Simulation summary

With r2SCAN, we obtain for rhombohedral Ca$_{2}$HfZrO$_{6}$ (R3, rhombohedral) a calculated density of 5.65 g/cm³, an energy relative to competing phases of 15 meV atom⁻¹ and a cohesive energy E$_{c}$ of 6.94 eV per atom. With r2SCAN, we obtain for Li2CuPO4 (Pmn21) an average volume per atom of 10 A^3/atom. With r2SCAN+rVV10, we obtain for half-Heusler LiCdP (F-43m) a calculated density of 4.47 g/cm³, an energy relative to competing phases of -84 meV atom⁻¹ and a cohesive energy E$_{c}$ of 2.72 eV per atom. Calculations on cubic HfFe (Fd-3m, cubic) (elements: metals) with r2SCAN yield a lowest E$_{f}$ (antisite pair) of 1.69 eV.